Within PBEsol+D3, Na4H2O2BrCl (Pm) is found to have an energy of mixing ΔE_mix (reference states: Na₂HOCl and Na₂HOBr, both in space group P21/m) of 3.030 meV/atom.